Calculated properties

DFT-PBEsol predicts that ZrRuN2 (space group R-3m) (+3.6% shear strain between [0001] and [1-100]) (remark: without LO-TO splitting) has a highest zone-center phonon of 643 cm⁻¹.
DFT-PBEsol predicts that orthorhombic Al2GaP3 (space group Imm2) (constrained to the GaAl2As3 lattice) (remark: without LO-TO splitting) has a highest zone-center phonon of 376 cm⁻¹.
MACE-MPA-0 (machine-learned potential) predicts that cubic perovskite potassium nickel trifluoride (space group Pm-3m) (under biaxial strain of +1.5% in the (001) plane, other dimensions fixed) (remark: not the ground state; without LO-TO splitting) has a highest zone-center phonon of 389 cm⁻¹. Measurements on unstrained KNiF3 (cubic perovskite, Pm-3m) find a highest zone-centre phonon of 446 cm⁻¹ (infrared-active stretching mode, infrared spectroscopy).
MACE-MPA-0 (machine-learned potential) predicts that hexagonal In3Pd8Sb (space group P-6m2) (remark: without LO-TO splitting) has a highest zone-center phonon of 184 cm⁻¹.